| Compound | Symmetry | Case | Functional | Result |
|---|---|---|---|---|
| In$_2$ScAlO$_6$ | P$\bar{6}$m2 | - | AM05 | theoretical energy band gap 2.10 eV |
| ordered Sn$_{0.5}$Si$_{0.5}$O$_2$ | P2$_1$/c | at 5 GPa | DFT (PBEsol) | longest Si bond length in the first coordination shell 1.862 Å; volumetric change -2.162 % |
| 2H-Si$_{0.5}$Ge$_{0.5}$ | - | - | DFT-LDA | C$_{33}$ 205.1 GPa; C$_{44}$ 49.24 GPa; Poisson's ratio ν$_H$ in the Hill approximation 0.209; empirically estimated Vickers hardness 9.386 GPa; longitudinal acoustic velocity (polycrystalline average) 6.445 km/s; polycrystalline transverse sound velocity 3.910 km/s |
| Li$_2$TiSiO$_5$ | P4/nmm | +1.5% isotropic strain within the (001) plane | HSEsol | theoretical energy band gap 5.07 eV |